Computed values

Q: What does r²SCAN give for an O atom (bonded to 3 In; 2.57 Å from the defect) at an O vacancy holding two H (charge +2; as one H on metal and a hydroxyl; the missing O was bonded to 4 In; nearest metals In at 1.9 Å, In at 2.2 Å, In at 2.3 Å, In at 2.3 Å and Zn at 3.5 Å) in amorphous oxide of In and Zn in the atomic ratio 1:1 (remark: such values missed their lab check; a learned potential made the glass)?
A: The quadrupole coupling C_Q of ¹⁷O is -3.39 MHz and the field-gradient asymmetry η is 0.64.

Task: estimate the LAK on r2SCAN geometries result for an O atom (bonded to 1 Ga and 2 Zn; 2.80 Å from the defect) at interstitial H (charge -1; as H on metal; nearest metals Zn at 1.7 Å, Zn at 1.8 Å, Zn at 2.6 Å, Zn at 3.3 Å and Zn at 3.3 Å) in amorphous oxide of Ga and Zn in the atomic ratio 1:5 (remark: such values missed their lab check; a learned potential made the glass; usually not the lowest form at this charge).
Answer: quadrupole coupling C_Q of ¹⁷O 3.87 MHz

Q: What does HSE06 on r2SCAN geometries give for an O atom (bonded to 1 In and 2 Ga; to 2 In and 2 Ga without the defect; 1.95 Å from the defect) at an O vacancy (charge +2; the missing O was bonded to 1 In, 1 Ga and 1 Zn; nearest metals In at 2.1 Å, Ga at 2.3 Å, Zn at 2.4 Å, In at 3.0 Å and In at 3.4 Å) in InGaZnO4 with an amorphous structure (remark: such values missed their lab check; a learned potential made the glass)?
A: The quadrupole coupling C_Q of ¹⁷O is 5.32 MHz.

Q: What does LAK on r2SCAN geometries give for an O atom (bonded to 2 In, 1 Ga and 1 Zn at 1.92 to 2.30 Å) in amorphous oxide with a metal composition of In:Ga:Zn = 4:2:3 (defect-free, quenched sample 4) (remark: such values missed their lab check; a learned potential made the glass)?
A: The quadrupole coupling C_Q of ¹⁷O is 1.83 MHz.

Q: What does HSE06 on r2SCAN geometries give for an O atom (bonded to 4 In; 2.96 Å from the defect) at an O vacancy holding two H (charge 0; as two H on metals; the missing O was bonded to 4 In; nearest metals In at 2.1 Å, In at 2.2 Å, In at 2.3 Å, In at 2.3 Å and In at 3.4 Å) in amorphous oxide with a metal composition of In:Ga:Zn = 10:1:1 (remark: such values missed their lab check; a learned potential made the glass)?
A: The quadrupole coupling C_Q of ¹⁷O is 1.17 MHz.

Task: estimate the r²SCAN result for an O atom (bonded to 1 In and 4 Zn at 2.04 to 2.45 Å) in amorphous In-Ga-Zn oxide (In:Ga:Zn = 3:1:2) (defect-free, quenched sample 4) (remark: such values missed their lab check; a learned potential made the glass).
Answer: quadrupole coupling C_Q of ¹⁷O -1.71 MHz and field-gradient asymmetry η 0.66

Q: What does LAK on r2SCAN geometries give for an O atom (bonded to 2 In and 2 Zn; to 3 In without the defect; 3.58 Å from the defect) at interstitial H (charge +1; as a hydroxyl; nearest metals Zn at 2.2 Å, Zn at 2.3 Å, In at 2.7 Å, In at 2.7 Å and In at 2.8 Å) in amorphous oxide with a metal composition of In:Ga:Zn = 4:1:1 (remark: such values missed their lab check; a learned potential made the glass; includes a lasting rearrangement of the glass; the sign means little, as η is near 1)?
A: The quadrupole coupling C_Q of ¹⁷O is -3.09 MHz.

Q: What does HSE06 on r2SCAN geometries give for an O atom (bonded to 3 Ga; 2.83 Å from the defect) at interstitial H (charge -1; as H on metal; nearest metals Ga at 1.6 Å, Zn at 1.8 Å, Ga at 2.9 Å, Ga at 3.2 Å and Zn at 3.2 Å) in amorphous oxide of Ga and Zn in the atomic ratio 2:1 (remark: such values missed their lab check; a learned potential made the glass; usually not the lowest form at this charge; includes a lasting rearrangement of the glass)?
A: The quadrupole coupling C_Q of ¹⁷O is 6.33 MHz.

Task: estimate the r²SCAN result for an O atom (bonded to 2 In and 1 Ga at 1.86 to 2.13 Å) in amorphous oxide with a metal composition of In:Ga:Zn = 2:2:1 (defect-free, quenched sample 7) (remark: such values missed their lab check; a learned potential made the glass).
Answer: quadrupole coupling C_Q of ¹⁷O 5.83 MHz and field-gradient asymmetry η 0.29

Q: What does LAK on r2SCAN geometries give for an O atom (bonded to 4 In; 2.81 Å from the defect) at an O vacancy holding one H (charge +1; as H on metal; the missing O was bonded to 4 In; nearest metals In at 2.2 Å, In at 2.2 Å, In at 2.4 Å, In at 2.6 Å and In at 3.6 Å) in In2O3 with an amorphous structure (remark: such values missed their lab check; a learned potential made the glass; includes a lasting rearrangement of the glass)?
A: The quadrupole coupling C_Q of ¹⁷O is -1.78 MHz.

Task: estimate the r²SCAN result for an O atom (bonded to 2 In and 1 Zn at 1.91 to 2.15 Å) in amorphous In-Zn oxide (In:Zn = 2:1) (defect-free, quenched sample 2) (remark: such values missed their lab check; a learned potential made the glass).
Answer: quadrupole coupling C_Q of ¹⁷O 4.63 MHz and field-gradient asymmetry η 0.38

Q: What does HSE06 on r2SCAN geometries give for an O atom (bonded to 3 Ga and 1 Zn at 1.94 to 2.31 Å) in amorphous oxide with a metal composition of In:Ga:Zn = 1:4:1 (defect-free, quenched sample 1) (remark: such values missed their lab check; a learned potential made the glass)?
A: The quadrupole coupling C_Q of ¹⁷O is 3.01 MHz.